1. wurtzite GaAs(11-20) surface (No. 186), 12.0 Å slab: PBE+D4 electron affinity (EA) 3.9 eV [experiment: GaAs (F-43m): electron affinity 4.07 eV (p-type)]
2. 4H-SnS2 (No. 186), isolated sheet, 1 ML: PBE+D3(BJ) electron affinity (EA) 5.2 eV [experiment: SnS2 (P-3m1): electron affinity 4.24 eV]